First-principles data

1. RuO(Me-amd) adsorbed on Ru(0001), Me-amd: N,N'-dimethylacetamidinate: optB88-vdW//rev-vdW-DF2 (remark: the same calculation in rev-vdW-DF2 missed its lab check) formation energy relative to Ru(s), CH4(g), NH3(g), H2O(g) and H2(g) 3.47 eV
2. Mo(CH2CHCH2)(CO) adsorbed on the Mo(321) surface: RPBE//rev-vdW-DF2 (remark: the same calculation in rev-vdW-DF2 missed its lab check) formation energy relative to Mo(s), CH4(g), H2O(g) and H2(g) 3.46 eV
3. single N-for-O substitution in an amorphous InGaZnO4 model obtained by cooling at 270 K ps⁻¹, averaged over sites, Fermi level at E_C, chemical potentials from ½N2 and ½O2: DD-PBE0 (remark: a learned potential made the glass; not checked against measurements, and a related check on crystals missed; a single hole may be bound too weakly) formation energy at charge 0 4.78 eV